Computed values

crystal; functional; result
Se impurity in Al48N48 strained by +1.8%; our DFT code (r2SCAN, Freysoldt); "(+/−) level depth -0.0911 eV; energy for optical ionization 0.522 eV"
Si impurity in Al43Ga5N48 strained by −1.5%; our DFT code (r2SCAN, Freysoldt); "(+/−) level depth -0.112 eV; correlation energy U of the defect center 0.334 eV; energy for optical ionization 1.29 eV"
selenium in Al26Ga22N48; VASP (PBEsol, Makov-Payne); "(+/−) level depth -0.617 eV; correlation energy U of the defect center 1.32 eV"